formula, case, functional, remark, result
Si(100)-(2×1) surface with all dimers doubly occupied by H (one per dimer atom), "recoil ejection of H from the surface, outermost H held by 1 H-Si bond to the surface, knocked at 50° to the outward normal with a random open azimuth, 4.711 eV recoil, single trajectory, 1.18 nm² slab cell, 0 K", r2SCAN molecular dynamics, -, potential energy change at 3.23 fs 1.68 eV; potential energy change at 8.68 fs 3.20 eV; potential energy change at 17.24 fs 3.46 eV; potential energy change at 28.52 fs 3.52 eV; potential energy change at 41.24 fs 3.53 eV; potential energy change at 55.23 fs 3.53 eV
restructured form of amorphous Al2O3 with F, "one impact of a neutral 35 eV Ar atom, impinging along the normal 0.1 Å from the top atom (F), path 0.07 Å from F raised 1.3 Å above the top and 0.98 Å from Al at the top, 0 K substrate, depth positive below the host's top atom, negative above", r2SCAN molecular dynamics, "one trajectory, not a mean; a learned potential made the glass", potential energy change at 1 fs -0.01 eV; potential energy change at 6 fs 0.14 eV; potential energy change at 11 fs 2.11 eV; potential energy change at 17.2 fs 12.89 eV; potential energy change at 18.3 fs 13.89 eV; potential energy change at 30.9 fs 7.88 eV
"HF-modified H:Si0.5Ge0.5(100)-(2×1) (2.4 added HF/nm², originally one H per dimer atom)", "recoil ejection of SiH2 from the surface, SiH2 launched as a whole with 5.216 eV along the outward normal, its Si having 2 bonds to surface Ge and lying 2.95 Å below the outermost atom, 1.22 nm² surface cell, T = 0 K, single trajectory", r2SCAN molecular dynamics, -, potential energy change at 10.3 fs 1.01 eV; potential energy change at 20.8 fs 2.52 eV; potential energy change at 34.3 fs 3.70 eV; potential energy change at 55.3 fs 4.27 eV; potential energy change at 83.8 fs 4.47 eV; potential energy change at 115.3 fs 4.48 eV
"aminated monoclinic HfO2(001), with 3.8 bridging NH2 and 3.8 bridging OH per nm²", "recoil ejection of O from the surface, kick along the outward normal to the O atom, which has 3 O-Hf bonds to the surface and lies 2.63 Å below the highest atom, 1.06 nm² cell at 0 K, one trajectory after a recoil of 12.42 eV", r2SCAN molecular dynamics, -, potential energy change at 42.02 fs 9.26 eV; potential energy change at 51.02 fs 9.67 eV; potential energy change at 63.02 fs 10.11 eV; potential energy change at 75.02 fs 10.34 eV